Calculated properties

bare AlN(10$\bar{1}$0) following fluorine adsorption, 4.3 × 10¹⁴ cm⁻² F added, 0.93 nm² supercell by HSE06//r2SCAN+rVV10 (remark: a rebuilt layer, which a real surface needn't reach) => energy of the highest occupied electronic state in the slab's upper half, with the vacuum level at zero -7.34 eV, LUMO level of the upper half of the slab relative to vacuum -4.10 eV
reaction Rh(CH2CHCHCH2)(Cp)* → Rh(CH2CHCHCH2)* + (Cp)* on Rh(100) by rev-vdW-DF2 (remark: this method missed its lab check; an adsorbate's ring lies on the surface, and has nearly left its metal; it probably has a faster way to split) => energy barrier for the surface reaction from the adsorbed initial state 0.68 eV
4H-SiC [No. 186], Al-on-Si substitution neighboring the C vacancy, charge-state-specific ground-state geometry by DD-r2SCAN (remark: the spin is unsure; not checked against measurements) => acceptor ionization energy (0/-) 2.66 eV, ∂(ε(0/-1) − E$_{VBM}$)/∂P -3 meV/GPa, pressure coefficient of E$_{C}$ − ε(0/-1) 6 meV/GPa
amorphous indium gallium zinc oxide with an atomic ratio of In:Ga:Zn = 3:1:2, In atom (bonded to 4 O; to 5 O without the defect; 3.29 Å from the defect) at an O vacancy with one H 2.1 Å away (charge -1; as H on metal; the missing O was bonded to 3 In; the metals nearest to the vacant site are In at 1.8 Å, In at 2.1 Å, In at 2.5 Å, In at 3.7 Å and In at 3.7 Å) by LAK on r2SCAN geometries (remark: such values missed their lab check, which had only other elements; a learned potential made the glass; the structure isn't a minimum in HSE06; it may ionize in a larger cell; metals trap two of the electrons, and in HSE06 such forms are almost never as stable as charge +1) => C_Q(¹¹⁵In) 280 MHz
amorphous InGaZnO4 with 6.9 OH per nm², band of the bend of OH bonded to Ga (one mode per cell) at the reacting site before the step O-Si(SiCl3)Cl2* + H2O → O-Si(SiCl3)Cl(OH)* + HCl (earlier: Si2Cl6 binds at O-H and loses Cl as HCl; SiCl3 = trichlorosilyl), 1.2 nm² cell by r2SCAN+rVV10 (remark: not checked against measurements; one small patch, and a learned potential made the glass) => IR band intensity per simulation cell (electric field along the surface normal) 15 km/mol
amorphous indium gallium zinc oxide with an atomic ratio of In:Ga:Zn = 2:3:1, O atom (bonded to 2 Ga and 2 Zn at 1.90 to 2.18 Å), melt-quench model no. 4, without defects by DFT (r2SCAN) (remark: such values missed their lab check; a learned potential made the glass) => ¹⁷O NMR quadrupolar coupling parameter C_Q 3.45 MHz, quadrupolar asymmetry 0.30
clean Mo(110) surface, Cr atom (bonded to 6 C) of intact adsorbed Cr(CO)6, coverage 0.89 × 10¹⁴ cm⁻² by r2SCAN ΔSCF on r2SCAN+rVV10 geometries (remark: its lab check passed, but had no case like this; its calibration, in a metal, may not carry over; less sure for a transition metal in a compound) => BE(Cr 2p3/2) relative to the Fermi edge with single-line experimental calibration 574.32 eV
the reaction H2O* → OH* + H* on Ru(0001) precovered with 5.9 C2H5 per nm², 1.02 nm² cell by rev-vdW-DF2 (remark: this method missed its lab check on clean surfaces' barriers; it binds differently on the clean surface) => TS energy shift, covered minus clean surface, gas-referenced 0.25 eV
alpha-quartz GeO$_{2}$, F-on-O substitution, overall spin moment 1 μB when the defect charge is 0, 0 μB when it is -1, metastable arrangement when it is 0 by HISS (remark: one charge is never the lowest (negative U); it has rearranged away from the named sites; one vibration describes it poorly; from an extrapolated curve; such barriers missed their lab check, and real ones can be far lower) => classical barrier to hole trapping by the defect in charge state -1, from configuration-coordinate curves 1.30 eV
cubic Y$_{2}$O$_{3}$, Y vacancy, Y site surrounded by 6 O atoms averaging 2.28 Å away, m$_{tot}$(q = 0) = 1 μB, m$_{tot}$(q = -1) = 0 μB by HISS (remark: one charge is never the lowest (negative U); the host also self-traps holes; such values missed their lab check) => full width at half maximum of the emission band at 0 K for hole capture at charge -1 0.61 eV
α-quartz SiO$_{2}$(0001) with a bare, siloxane-reconstructed surface, etch step (*O)4Si + HCl(g) → (*O)3SiCl + *OH (HCl breaking the Si-O back bond), cell area 1.44 nm² by r2SCAN+rVV10 => ΔZPE for reactant adsorption 0.03 eV, ZPE correction to ΔE$_{rxn}$ (product relative to separated reactants) 0.11 eV
indium zinc oxide (amorphous, 5 In per 1 Zn), O atom (bonded to 4 In; 2.80 Å from the defect) at interstitial H (charge -1; as H on metal; nearest metals In at 1.8 Å, In at 2.2 Å, In at 2.8 Å, In at 3.0 Å and In at 3.3 Å) by LAK on r2SCAN geometries (remark: such values missed their lab check; a learned potential made the glass; the structure isn't a minimum in HSE06; usually not the lowest form at this charge) => ¹⁷O NMR quadrupolar coupling parameter C_Q -1.83 MHz
gas-phase dissociation MnCp(CO)(SMe2)⁺ → Mn(CO)(SMe2) + Cp⁺ by ωB97M-V//ωB97X-D3(BJ) (remark: not checked against measurements; a ground state's spin is unsure; spin-contaminated) => D(0 K) 6.64 eV
the reactant complex of the gas-phase ligand exchange ScH2Cl + BH3 → ScH3 + BH2Cl, singlet by ωB97X-D3(BJ) => r(B–Cl) for the bond made in the reaction 4.13 Å, MBO of the B–Cl bond that forms in the reaction 0.00
alpha-Ge, Al substitutional neighboring a S substitutional, charge-state-specific ground-state geometry by hybrid DFT (HSE06) => minimum principal component of the elastic dipole tensor, charge state -1, Fermi level at the valence band maximum (positive for expansion) -3.9 eV, elastic dipole tensor, middle principal component, q = -1, E$_{F}$ at VBM, positive if the defect expands the lattice -2.0 eV, largest principal elastic dipole component, q = -1, Fermi level referenced to and set at the VBM (positive sign for lattice dilation) 10.0 eV
P63mc phase of AlN incorporating 3.0×10²¹ Te atoms per cm³ in place of 6.25% of its N atoms, neutral dopants arranged periodically, fixed undoped r2SCAN cell, without spin-orbit interaction by LAK on r2SCAN geometries (remark: not checked against measurements; the structure may be peculiar to so small a cell) => M$_{tot}$ per dopant 1 Bohr magnetons, site-projected magnetic moment of Te 0.00 Bohr magnetons, spin moment on the atoms adjacent to Te 0.24 Bohr magnetons
BN [F-43m], Cr on B's site, charge -1, spin 2, about Cs symmetry by PBEsol on HSE06 geometries => sum of B atomic spin populations 0.50 electrons, sum of Cr atomic spin populations 2.97 electrons, sum of N atomic spin populations 0.53 electrons
wurtzite GaN [No. 186], B-on-Ga substitution neighboring a Mn-on-Ga substitution, charge 0, spin 2, about C1 symmetry, nucleus: Ga with 4 N at 1.93 to 1.99 Å, 3.12 Å from the atom with the most spin by r2SCAN on HSE06 geometries (remark: the isotropic part lacks core polarization; in a test radical the isotropic part was over 25% off the all-electron value) => A$_{iso}$(⁶⁹Ga) 14.8 MHz, axial hyperfine coupling constant b of ⁶⁹Ga (with A∥ = a + 2b) 1.10 MHz
hydroxylated rutile SnO2(110), with 4.7 terminal OH and 4.7 bridging OH per nm², C atom (in C2H5Ga; bonded to 3 H and C) of the adsorbed product of the step O-H* + O-GaEt2* → (O)2GaEt* + C2H6 (earlier: GaEt3 binds at O-H and loses Et as C2H6), coverage 0.78 per nm² by r2SCAN ΔSCF on r2SCAN+rVV10 geometries (remark: its lab check passed, but had no case like this; the product may have lower forms) => C 1s core ionization energy (relative to the vacuum level of the surface with no adsorbate, calibrated using one experimental peak) 289.58 eV
gallium zinc oxide (amorphous, 1 Ga per 5 Zn), Zn atom (bonded to 4 O; 3.89 Å from the defect) at an O vacancy (charge +2; the missing O was bonded to 1 Ga and 3 Zn; nearest metals Zn at 1.8 Å, Zn at 2.1 Å, Zn at 2.3 Å, Ga at 2.5 Å and Zn at 3.2 Å) by DFT (r2SCAN) (remark: not checked against measurements; a learned potential made the glass; without the cell's charged background, about 0.2 eV higher per unit of positive charge; with the core hole its sign may differ) => Zn 1s XPS binding energy shift (initial-state approximation) referenced to the mean of all Zn sites in the defect-free film 0.20 eV, initial-state zinc 1s core-electron binding energy minus that of the same atom without the defect 0.01 eV
indium gallium oxide (amorphous, 1 In per 5 Ga), O atom (bonded to 2 Ga; 2.85 Å from the defect) at an O vacancy holding one H (charge -1; as H on metal; the missing O was bonded to 3 Ga; nearest metals Ga at 1.8 Å, Ga at 1.8 Å, Ga at 2.0 Å, Ga at 3.3 Å and Ga at 3.6 Å) by HSE06 on r2SCAN geometries (remark: such values missed their lab check; a learned potential made the glass; metals trap two of the electrons, and in HSE06 such forms are almost never as stable as charge +1) => ¹⁷O NMR quadrupolar coupling parameter C_Q -7.14 MHz
outward diffusion of H at the TiN(100) surface, 1.4 × 10¹⁴ H atoms/cm², migration from the most favorable site 2.15–4.3 Å deep to the most favorable one no deeper than 2.15 Å by BEEF-vdW on rescaled rev-vdW-DF2 geometries (remark: not checked against measurements) => zero-point-exclusive overall barrier height 0.64 eV
otherwise H-terminated Si(001)-(2×1) with rebonded SB steps, reaction Br* + H* → HBr(g) (recombinative desorption) at two neighbouring rebonded atoms at a step's foot (Ge-Br and Ge-H), 4.73 nm² supercell by RPBE//r2SCAN+rVV10 (remark: r2SCAN+rVV10 missed its lab check on barriers; a state with two lone dangling bonds may have a lower, spin-polarized form; no saddle was found) => barrier height 2.06 eV
non-polar orthorhombic (Pbcn) Hf0.5Zr0.5O2, clamped to the polar phase's (011) plane at +3% biaxial strain, in its own lowest orientation, one quasi-random Hf16Zr16O64 cell by DFT (r2SCAN) (remark: not checked against measurements) => smallest pseudocubic lattice constant 4.831 Å, intermediate pseudocubic lattice parameter 5.425 Å, longest pseudocubic lattice constant 5.690 Å